Within rev-vdW-DF2, Bi1 Ge2 Sb1 Te5 (P3m1) is found to have an electron effective mass of 0.11 m_e. Cs1 Fe1 Te2 (C2/c) was studied in PBE (remark: doubtful), where its electron effective mass equals 2.45 m_e. Within PBE, As1 P3 Sn2 Zn2 (C2) (biaxially strained by +2% in the (010) plane) (remark: doubtful: the gap is so narrow that the bands may be inverted) is found to have an electron effective mass of 0.03 m_e. Bi1 O6 Pb2 Ta1 (R-3) (ε_[11-20] = +1%, uniaxial) was studied in PBE, where its electron effective mass equals 0.65 m_e. Within LDA, Ba2 In1 Se5 Y1 (Cmc21) (biaxially strained by -1% in the (001) plane) is found to have an electron effective mass of 0.20 m_e. W2MoS6 (Cm) was studied in GFN1-xTB (tight binding) (remark: doubtful), where its electron effective mass equals 0.76 m_e. Hf1 Pt1 S4 (P2/m) was studied in PBE+D3(BJ), where its electron effective mass equals 0.43 m_e. Within PBE+D3(BJ), InGaS2 (R3m) is found to have an electron effective mass of 0.16 m_e.